First-principles data

| formula | system | theory | remark | result |
|---|---|---|---|---|
| reaction Ni(CO)4* → Ni(CO)3* + CO* on Al/Ni-terminated NiAl(110) precovered with 3.2 CH3 per nm² | simulation cell of 0.94 nm² in the surface plane | harmonic transition-state theory on r2SCAN+rVV10//rev-vdW-DF2 | the same calculation in rev-vdW-DF2 missed its lab check on clean surfaces' barriers; it may split as it lands; may be too fast, as any rise to the separated fragments isn't counted | base-10 logarithm of the forward reaction rate constant in s⁻¹ at 200 °C 11.2; base-10 logarithm of the forward reaction rate constant in s⁻¹ at 300 °C 11.4; base-10 logarithm of the forward reaction rate constant in s⁻¹ at 400 °C 11.6 |
| isolated Na⁰–Ag⁰ atom pair | lowest electronic state found, relative to the separated-atom limit | scalar-relativistic LDA | not checked against measurements | V(r = 0.2 Å) 9465.4 eV; V(r = 0.25 Å) 5810.6 eV; V(r = 0.3 Å) 3805.0 eV; V(r = 0.35 Å) 2637.8 eV; V(r = 0.4 Å) 1897.5 eV; V(r = 0.45 Å) 1374.6 eV |
| amorphous Si3N4 surface with 4.3 F atoms and 4.3 NH groups per nm² | reaction N-H* + HfCp(NMe2)3 → N-Hf(C5H5)(NMe2)2* + HNMe2 (HfCp(NMe2)3 = (cyclopentadienyl)tris(dimethylamido)hafnium), lateral cell area 1.16 nm², under 10 Pa of gas | transition-state theory on optB88-vdW//r2SCAN+rVV10 | r2SCAN+rVV10 missed its lab check on sticking probabilities; crowded by its periodic images; its edge-sharing tetrahedra may be unusually reactive; one patch of a glass that a learned potential made; other bonds change too; the adsorbed molecule has a nearly broken bond; the slab has a lower form | Arrhenius activation energy for reaction from the adsorbed state (250 °C) 0.61 eV; common logarithm of the forward reaction rate coefficient (per second, from the adsorbed state) at 250 °C 6.7 |
| amorphous SiO2 with 4.1 OH per nm² | MoO2Br2 adsorbed on a full inhibitor layer of bis(dimethylamino)dimethylsilane (bound by SiMe2(NMe2)2 + H* → SiC4H12N* + C2H7N; 2.1 per nm²), less one molecule per cell,, 1.45 nm² cell | rev-vdW-DF2//r2SCAN+rVV10 | not checked against measurements; one patch of a glass that a learned potential made; the reference layer relaxed to a lower form; the slab has a lower form | adsorption energy of the intact molecule, negative when bound -0.61 eV |
| gas-phase reaction HfI4 + SiH3OSiOSiH3 → Hf(SiI(OSiH3)2)I3 | second reactant: a molecular model of a twofold Si, which is a silylene; surface modeled: silica | r2SCAN-D4 on a saddle from the learned potential OrbMol-v2 | not checked against measurements; DFT didn't confirm this saddle | electronic energy of the singlet transition state relative to the separated reactants -87.6 kJ mol⁻¹ |
| interstitial Mo in amorphous TiO2 | net charge +3, mean of the cells | r2SCAN | a learned potential made the glass | Bader charge of Mo at the start of migration 2.10 e; net spin moment at the initial site of the migration path 1.7 Bohr magnetons; minimum Mo–neighbour separation at the beginning of the migration path 2.02 angstrom; strain energy of the glass in the initial state of migration 3.93 eV |
| reactant complex of the gas-phase abstraction Pt(MeCp)(CH3)3 + H → Pt(cyclo[C(CH2)CHCHCHCH])(CH3)3 + H2 | doublet spin state | ωB97X-D3(BJ) | - | interatomic distance R(C-H) for the bond cleaved during the reaction 1.10 angstrom; MBO(C–H) for the bond broken during the reaction 0.95; internuclear distance R(H–H) of the bond created by the reaction 3.26 angstrom; H–H Mayer bond order (bond formed in the reaction) 0.00 |
| initially bare Si(100), with buckled dimers (p(2×2)), then modified (added HF: 0.8 per nm²) | recoil ejection of H from the surface, kick along the outward normal to the H atom, which has 1 H-Si bond to the surface and lies 0.07 Å below the highest atom, 1.18 nm² cell at 0 K | r2SCAN molecular dynamics | not checked against measurements | estimated residual outward kinetic energy of H after escape, for a recoil energy of 3.666 eV 0.09 eV; estimated residual outward kinetic energy of H after escape, for a recoil energy of 5.162 eV 1.63 eV |
| Au adatom on free-standing 1H-WS2 monolayer with a WS_3 vacancy cut from the upper face, one W removed with three of its S neighbours | at the saddle point for penetration through the sheet | r2SCAN+rVV10 | - | vertical displacement from the sheet midplane, upward positive -1.29 angstrom; Bader charge of Au -0.17 e; m_Hirshfeld(Au) 0.04 Bohr magnetons; N↑ − N↓ 1 Bohr magnetons; shortest Au-S distance 2.46 angstrom; shortest Au-W distance 2.68 angstrom |
| a free-standing (001) film of 6 cation layers cut from antipolar orthorhombic (Pbca) ZrO2 | indexed on a 10.1 × 5.3 × 5.1 Å cell, in-plane lattice relaxed, with areas as cut, bare | r2SCAN+rVV10 | not checked against measurements | interlayer spacing between cation layers 1 and 2 (numbered from the surface, averaged over both faces) 2.511 angstrom; interlayer spacing between cation layers 2 and 3 (numbered from the surface, averaged over both faces) 2.550 angstrom; interlayer spacing between cation layers 3 and 4 (numbered from the surface, averaged over both faces) 2.546 angstrom |
| N2H4 on Ru(0001) in the presence of preadsorbed EtCp (1.9 ligands/nm²) | simulation cell of 1.59 nm² in the surface plane | r2SCAN+rVV10//rev-vdW-DF2 | the same calculation in rev-vdW-DF2 missed its lab check on clean surfaces; the clean surface's cell may differ in width | adsorption energy penalty vs. the clean surface (positive = weaker binding) 0.64 eV |
| the gas-phase reaction ZrF4(AsH3) → ZrF4 + AsH3 | - | ωB97M(2)//PBE0-D3(BJ) | not checked against measurements | reaction enthalpy for bond cleavage at 298 K 29.9 kJ mol⁻¹ |
| otherwise H-saturated Ge(001)(2×1) | reaction BH3(g) → BH2* + H* (dissociative adsorption; BH2 goes to the Sn atom and H to the Ge atom) at the two atoms of one dimer (bare Ge and bare Sn), 2.56 nm² slab cell | transition-state theory on rev-vdW-DF2//r2SCAN+rVV10 | r2SCAN+rVV10 missed its lab check on barriers | log10 of the rate constant in s⁻¹ from the adsorbed state at 300 °C 10.6; log10 of the rate constant in s⁻¹ from the adsorbed state at 400 °C 10.9; log10 of the rate constant in s⁻¹ from the adsorbed state at 500 °C 11.2 |
| amorphous indium gallium oxide with an atomic In:Ga ratio of 1:1 | In atom (bonded to 6 O at 2.09 to 2.28 Å), quenched structure 4, no defects | HSE06 on r2SCAN geometries | such values missed their lab check, which had only other elements; a learned potential made the glass | QCC C_Q for In-115 239 MHz |
| clean W(110) surface | reaction C6H6N* + NH3 → aniline + NH2* at a full inhibitor layer of aniline (bound by aniline → C6H6N* + ½ H2; 2.0 per nm²), lateral cell area 1.48 nm², under 10 Pa of gas | transition-state theory on optB88-vdW//r2SCAN+rVV10 | r2SCAN+rVV10 missed its lab check on layers' densities and losses; a higher saddle may lie on the way; the reference surface relaxed to a lower form | lg(r_net / s⁻¹) per site, competing pathways excluded, T = 150 °C -9.3; lg(r_net / s⁻¹) per site, competing pathways excluded, T = 250 °C -6.1; lg(r_net / s⁻¹) per site, competing pathways excluded, T = 350 °C -4.0; lg(r_net / s⁻¹) per site, competing pathways excluded, T = 450 °C -2.5 |
| amorphous In-Zn oxide (In:Zn = 1:3) | O atom (bonded to 4 Zn at 1.91 to 2.04 Å), defect-free, quenched sample 1 | r2SCAN with semicore states | such values missed their lab check; a learned potential made the glass; the sign means little, as η is near 1 | ¹⁷O NMR quadrupolar coupling parameter C_Q 2.05 MHz |